First-principles data

[DLPNO-CCSD(T)/CBS//B3LYP-D4 plus ωB97M-V/SMD solvation] the aqueous cleavage of the Si-O bond of Si(CH3)2F-OSiH3 (a cluster model of a low-k organosilicate) by OH⁻, 3 further explicit waters, etchant at 1 mol/L, associative path (remark: this method missed its lab check; the change with temperature is unreliable): log10 of the per-bond transition state theory rate in s⁻¹ at 80 °C in 1 M etchant = 3.2
[ωB97M-V/C-PCM//B3LYP-D4] Sn–O bond cleavage in Sn(OH)₃-OSn(OH)₃ (a cluster model of SnO₂) by OH⁻ in aqueous solution, 1 further explicit water, etchant at 1 mol/L, hydrolysis (remark: this method missed its lab check; the change with temperature is unreliable; the metal has fewer neighbors than in many solids, so may react far more easily than its film; the metal may hold too few waters; with so few waters the separated reactants lie too high, so the etchant seems too reactive; ωB97M-V's barriers on metals are below measured ones; forms with a further bridge, which can be much lower, were left out): log10 of the per-bond transition state theory rate in s⁻¹ at 80 °C in 1 M etchant = 5.7
[DLPNO-CCSD(T)/CBS//B3LYP-D4 plus ωB97M-V/SMD solvation] aqueous cleavage of the Si-O bond of SiH(SiH3)2-OH (a cluster model of silicon) by F⁻, associative pathway, 3 additional explicit waters, etchant concentration 1 mol/L (remark: this method missed its lab check; the change with temperature is unreliable): log10 of the per-bond transition state theory rate in s⁻¹ at 80 °C in 1 M etchant = -2.5
[LC-ωPBE-D3(BJ)/SMD//B3LYP-D4] the aqueous cleavage of the Y-O bond of YF2(H2O)-OY(OH)2(H2O) (a cluster model of Y2O3) by HF, 3 further explicit waters, etchant at 1 mol/L, a path on which the metal first binds the new group (remark: this method missed its lab check; the change with temperature is unreliable; the metal has fewer neighbors than in many solids, so may react far more easily than its film; the metal may hold too few waters; ωB97M-V's barriers on metals are below measured ones; forms with a further bridge, which can be much lower, were left out): log10 of the per-bond transition state theory rate in s⁻¹ at 80 °C in 1 M etchant = 6.4
[LC-ωPBE-D3(BJ)/SMD//B3LYP-D4] Si–Cl bond-breaking reaction in the aqueous acid hydrolysis of SiH₃-Cl by H₃O⁺, associative pathway, 3 additional explicit waters, etchant concentration 1 mol/L (remark: this method missed its lab check; the change with temperature is unreliable; probably too high, as the hydronium must stay beside the bond): log10 of the per-bond transition state theory rate in s⁻¹ at 80 °C in 1 M etchant = 1.5, log10 of the per-bond transition state theory rate in s⁻¹ at 160 °C in 1 M etchant = 2.0
[LC-ωPBE-D3(BJ)/SMD//B3LYP-D4] combined attack of HF and H₃O⁺ on a Hf(OH)₃-OHf(OH)₃ cluster representing HfO₂ with Hf–O bond rupture in aqueous medium, pathway with the new ligand coordinating to the metal first, 3 additional explicit waters, preformed etchant complex at 1 mol/L (remark: this method missed its lab check; the change with temperature is unreliable; the metal has fewer neighbors than in many solids, so may react far more easily than its film; the metal may hold too few waters; ωB97M-V's barriers on metals are below measured ones; forms with a further bridge, which can be much lower, were left out): log10 of the Eyring rate constant per bond (s⁻¹) at 80 °C and 1 M preassociated etchant = 2.4
[r2SCAN-D4/SMD//B3LYP-D4] SiO₂ etching by aqueous HF₂⁻ plus NH₄⁺ (cluster Si(OSiH₃)₃-OH, Si-O bond broken), associative route in 1 M pre-associated etchant with 3 extra explicit solvent waters (remark: this method missed its lab check; the change with temperature is unreliable): log10 of the Eyring rate constant per bond (s⁻¹) at 80 °C and 1 M preassociated etchant = 4.1
[PBE0-D3(BJ)/SMD//B3LYP-D4] aqueous cleavage of the Si-Si bond of SiH(OH)-SiH2 in the ring SiH(OH)(SiH2)4 (a cluster model of amorphous silicon) by F⁻, associative pathway, 3 additional explicit waters, etchant concentration 1 mol/L (remark: this method missed its lab check; the change with temperature is unreliable): log10 of the per-bond transition state theory rate in s⁻¹ at 80 °C in 1 M etchant = 4.7
[LC-ωPBE-D3(BJ)/SMD//B3LYP-D4] aqueous cleavage of the Si-N bond of Si(OPO(OH)2)(OH)2-NHSiH3 (a cluster model of nitride in phosphoric acid) by water, model with 3 extra explicit waters, reacting associatively in pure water (remark: this method missed its lab check; the change with temperature is unreliable; ωB97M-V's Si-N barriers are far below those from measured etch rates): log10(k_Eyring/s⁻¹) per bond at 80 °C in pure water = 7.4, log10(k_Eyring/s⁻¹) per bond at 160 °C in pure water = 8.3
[PBE0-D3(BJ)/SMD//B3LYP-D4] Ge–H bond rupture by F⁻(aq) in the Ge model cluster Ge(GeH₃)₂F–H, associative pathway, 3 additional explicit waters, etchant concentration 1 mol/L (remark: this method missed its lab check; the change with temperature is unreliable; ωB97M-V's barriers for Ge and SiGe are far above those from measured etch rates): log10 of the per-bond transition state theory rate in s⁻¹ at 80 °C in 1 M etchant = -11.1
[r2SCAN-D4/SMD//B3LYP-D4] Si–F bond-breaking reaction in the aqueous acid hydrolysis of Si(OH)F₂-F by H₃O⁺, associative pathway, 3 additional explicit waters, etchant concentration 1 mol/L (remark: this method missed its lab check; the change with temperature is unreliable; probably too high, as the hydronium must stay beside the bond): log10 of the per-bond transition state theory rate in s⁻¹ at 80 °C in 1 M etchant = 0.9, log10 of the per-bond transition state theory rate in s⁻¹ at 160 °C in 1 M etchant = 1.1
[r2SCAN-D4/SMD//B3LYP-D4] Si–N bond scission by aqueous HF/HCl in the SiN_x model cluster Si(NH₂)₃-N(SiH₃)₂, associative route in 1 M pre-associated etchant with 3 extra explicit solvent waters (remark: this method missed its lab check; the change with temperature is unreliable; probably overstates the barrier, as another protonated group would leave first; ωB97M-V's Si-N barriers are far below those from measured etch rates): log10 of the Eyring rate constant per bond (s⁻¹) at 80 °C and 1 M preassociated etchant = 1.6
[PBE0-D3(BJ)/SMD//B3LYP-D4] cleavage of the Y-O bond in Y(OH)₂(H₂O)-OSi(OH)₃ (a model cluster for Y silicate) by aqueous HCl, pathway with the new ligand coordinating to the metal first, 3 additional explicit waters, preformed etchant complex at 1 mol/L (remark: this method missed its lab check; the change with temperature is unreliable; the metal has fewer neighbors than in many solids, so may react far more easily than its film; the metal may hold too few waters; ωB97M-V's barriers on metals are below measured ones; forms with a further bridge, which can be much lower, were left out): log10 of the Eyring rate constant per bond (s⁻¹) at 80 °C and 1 M preassociated etchant = 7.2
[PBE0-D3(BJ)/SMD//B3LYP-D4] Si(NH₂)(OH)₂-NH₂ + H₃PO₄ reaction in water (Si–N bond breaking, silicon nitride cluster model), associative pathway, 3 additional explicit waters, etchant concentration 1 mol/L (remark: this method missed its lab check; the change with temperature is unreliable; ωB97M-V's Si-N barriers are far below those from measured etch rates): log10 of the per-bond transition state theory rate in s⁻¹ at 80 °C in 1 M etchant = 7.6, log10 of the per-bond transition state theory rate in s⁻¹ at 160 °C in 1 M etchant = 8.8
[ωB97M-V/C-PCM//B3LYP-D4] splitting of MoO₂(OH)-OMoO₂OH (model cluster for MoO₃) at its Mo–O bond by aqueous HF with two etchant molecules taking part, pathway with the new ligand coordinating to the metal first, 3 additional explicit waters, preformed etchant complex at 1 mol/L (remark: this method missed its lab check; the change with temperature is unreliable; the metal has fewer neighbors than in many solids, so may react far more easily than its film; the metal may hold too few waters; ωB97M-V's barriers on metals are below measured ones; forms with a further bridge, which can be much lower, were left out): log10 of the Eyring rate constant per bond (s⁻¹) at 80 °C and 1 M preassociated etchant = 4.6
[ωB97M-V/C-PCM//B3LYP-D4] aqueous-phase oxidation by H₂O₂ of the Si-H bond in silicon modeled as a Si(SiH₃)(OH)₂-H cluster, 3 extra explicit H2O, [etchant] = 1 M, multistep oxidation pathway (remark: this method missed its lab check; the change with temperature is unreliable): log10 of the per-bond transition state theory rate in s⁻¹ at 80 °C in 1 M etchant = -7.3
[r2SCAN-D4/SMD//B3LYP-D4] wet-chemical scission of the organosilicate low-k model compound Si(OSiH₃)₂(CH₃)–OSiH₃ at its Si–O bond by two molecules of HF in aqueous medium, 3 additional explicit water molecules, 1 M preassociated etchant, direct pathway without adduct formation (remark: this method missed its lab check; the change with temperature is unreliable): log10 of the Eyring rate constant per bond (s⁻¹) at 80 °C and 1 M preassociated etchant = 1.4
[LC-ωPBE-D3(BJ)/SMD//B3LYP-D4] aqueous cleavage of the Si-H bond of Si(SiH3)3-H (a cluster model of silicon) by OH⁻ with N(CH3)4⁺, associative route in 1 M pre-associated etchant with 3 extra explicit solvent waters (remark: this method missed its lab check; the change with temperature is unreliable): log10 of the Eyring rate constant per bond (s⁻¹) at 80 °C and 1 M preassociated etchant = -0.5
[r2SCAN-D4/SMD//B3LYP-D4] aqueous cleavage of the Si-H bond of Si(SiH3)3-H (a cluster model of silicon) by HF with HCl, 3 additional explicit water molecules, 1 M preassociated etchant, direct pathway without adduct formation (remark: this method missed its lab check; the change with temperature is unreliable): log10 of the Eyring rate constant per bond (s⁻¹) at 80 °C and 1 M preassociated etchant = -3.3
[PBE0-D3(BJ)/SMD//B3LYP-D4] aqueous oxidation of the Si-Si bond of Si(OSiH3)2(SiH3)-SiH3 (a cluster model of silicon under its native oxide) by H2O2, 3 extra explicit H2O, [etchant] = 1 M, multistep oxidation pathway (remark: this method missed its lab check; the change with temperature is unreliable): log10 of the per-bond transition state theory rate in s⁻¹ at 80 °C in 1 M etchant = -1.9
[PBE0-D3(BJ)/SMD//B3LYP-D4] aqueous cleavage of the Si-N bond of Si(NHSiH3)3-NH2 (a cluster model of silicon nitride) by HO2⁻ (keeping its O-O bond), associative pathway, 3 additional explicit waters, etchant concentration 1 mol/L (remark: this method missed its lab check; the change with temperature is unreliable; ωB97M-V's Si-N barriers are far below those from measured etch rates): log10 of the per-bond transition state theory rate in s⁻¹ at 80 °C in 1 M etchant = 2.8
[ωB97M-V/C-PCM//B3LYP-D4] the aqueous oxidation of the Si-Si bond of SiF-Si across the dimer of a nine-atom cage cut from Si(100) and capped with H (a cluster model of silicon) by HO2⁻, 3 further explicit waters, etchant at 1 mol/L, multistep oxidation (remark: this method missed its lab check; the change with temperature is unreliable): log10 of the per-bond transition state theory rate in s⁻¹ at 80 °C in 1 M etchant = 3.7
[r2SCAN-D4/SMD//B3LYP-D4] wet-etch step in which HF in water breaks the Si-Cl bond of SiCl₂(OH)-Cl, associative pathway, 3 additional explicit waters, etchant concentration 1 mol/L (remark: this method missed its lab check; the change with temperature is unreliable): log10 of the per-bond transition state theory rate in s⁻¹ at 80 °C in 1 M etchant = 5.3
[LC-ωPBE-D3(BJ)/SMD//B3LYP-D4] aqueous cleavage of the Ge-N bond of Ge(OH)3-NHGeH3 (a cluster model of germanium oxynitride) by acid hydrolysis with H3O⁺, associative pathway, 3 additional explicit waters, etchant concentration 1 mol/L (remark: this method missed its lab check; the change with temperature is unreliable): log10 of the per-bond transition state theory rate in s⁻¹ at 80 °C in 1 M etchant = 5.5, log10 of the per-bond transition state theory rate in s⁻¹ at 160 °C in 1 M etchant = 4.8
[PBE0-D3(BJ)/SMD//B3LYP-D4] aqueous cleavage of the Hf-O bond of Hf(OH)3-OZr(OH)3 (a cluster model of doped or mixed HfO2) by OH⁻, 3 additional explicit water molecules, 1 M etchant, hydrolysis (remark: this method missed its lab check; the change with temperature is unreliable; the metal has fewer neighbors than in many solids, so may react far more easily than its film; the metal may hold too few waters; ωB97M-V's barriers on metals are below measured ones; forms with a further bridge, which can be much lower, were left out): log10 of the per-bond transition state theory rate in s⁻¹ at 80 °C in 1 M etchant = 6.1
[PBE0-D3(BJ)/SMD//B3LYP-D4] the aqueous cleavage of the Si-N bond of SiF2-NH in the ring SiF2NH(SiH2NH)2 (a cluster model of silicon nitride) by OH⁻, 3 further explicit waters, etchant at 1 mol/L, associative path (remark: this method missed its lab check; the change with temperature is unreliable; ωB97M-V's Si-N barriers are far below those from measured etch rates): log10 of the per-bond transition state theory rate in s⁻¹ at 80 °C in 1 M etchant = 2.5
[LC-ωPBE-D3(BJ)/SMD//B3LYP-D4] the aqueous cleavage of the Zn-O bond of Zn(OH)(H2O)2-OIn(OH)2(H2O) (a cluster model of an oxide of In, Ga, Zn or Sn, such as IGZO or ITO) by H3PO4, 3 further explicit waters, etchant at 1 mol/L, a path on which the metal first binds the new group (remark: this method missed its lab check; the change with temperature is unreliable; the metal has fewer neighbors than in many solids, so may react far more easily than its film; the metal may hold too few waters; ωB97M-V's barriers on metals are below measured ones; forms with a further bridge, which can be much lower, were left out): log10 of the per-bond transition state theory rate in s⁻¹ at 80 °C in 1 M etchant = 8.7, log10 of the per-bond transition state theory rate in s⁻¹ at 160 °C in 1 M etchant = 9.4
[PBE0-D3(BJ)/SMD//B3LYP-D4] Si–O bond cleavage by aqueous HF₂⁻ in the low-k organosilicate cluster model Si(CH₃)₂(OH)-OSiH₃, associative pathway, 3 additional explicit waters, etchant concentration 1 mol/L (remark: this method missed its lab check; the change with temperature is unreliable): log10 of the per-bond transition state theory rate in s⁻¹ at 80 °C in 1 M etchant = 0.3
[LC-ωPBE-D3(BJ)/SMD//B3LYP-D4] Si-O bond cleavage in Si(OH)₂F-OH by HF₂⁻ in aqueous solution, associative pathway, 3 additional explicit waters, etchant concentration 1 mol/L (remark: this method missed its lab check; the change with temperature is unreliable): log10 of the per-bond transition state theory rate in s⁻¹ at 80 °C in 1 M etchant = 5.9
[r2SCAN-D4/SMD//B3LYP-D4] In–As bond cleavage in In(OH)₂(H₂O)-AsH₂ (a cluster model of InAs) by HF₂⁻ in aqueous solution, microsolvated by 3 extra waters, 1 mol/L etchant, metal binds the entering ligand first (remark: this method missed its lab check; the change with temperature is unreliable; the metal has fewer neighbors than in many solids, so may react far more easily than its film; the metal may hold too few waters; ωB97M-V's barriers on metals are below measured ones): log10 of the per-bond transition state theory rate in s⁻¹ at 80 °C in 1 M etchant = -0.6
[PBE0-D3(BJ)/SMD//B3LYP-D4] the aqueous cleavage of the Ga-P bond of Ga(OH)2(H2O)-PH2 (a cluster model of GaP) by acid hydrolysis with H3O⁺, 2 further explicit waters, etchant at 1 mol/L, hydrolysis (remark: this method missed its lab check; the change with temperature is unreliable; the metal has fewer neighbors than in many solids, so may react far more easily than its film; the metal may hold too few waters; ωB97M-V's barriers on metals are below measured ones): log10 of the per-bond transition state theory rate in s⁻¹ at 80 °C in 1 M etchant = 4.0, log10 of the per-bond transition state theory rate in s⁻¹ at 160 °C in 1 M etchant = 5.6
[PBE0-D3(BJ)/SMD//B3LYP-D4] splitting of the Si–O linkage of SiF₃-OSi(NH₂)₃ (a molecular model of silicon oxynitride) by a molecule of HF in aqueous media, associative pathway, 3 additional explicit waters, etchant concentration 1 mol/L (remark: this method missed its lab check; the change with temperature is unreliable): log10 of the per-bond transition state theory rate in s⁻¹ at 80 °C in 1 M etchant = 6.5